First-principles data

At the GGA-PBEsol level, a (010)-oriented surface of Ca₂SnO₄ [Pbam, no. 55] (9.7 Å thick) shows a surface energy γ of 1.30 J/m^2.
According to GGA-PBE, a (11-20)-oriented surface of GaAlN₂ [R-3m, no. 166] (8.9 Å thick) has a surface energy γ of 2.22 J/m^2.
According to MS2, a (001)-oriented surface of scheelite-type RbTcO₄ (13.1 Å thick) (remark: doubtful: it includes the strain energy of another functional's geometry) has a surface energy γ of 0.14 J/m^2.
According to PET-OMAD-S+D3(BJ) (machine-learned potential), a (10-10)-oriented surface of wurtzite GaAs (10.4 Å thick) has a surface energy γ of 0.85 J/m^2. Experiment gives GaAs (F-43m) a surface energy of 0.76 J/m² (single crystal, (110) face, double cantilever beam).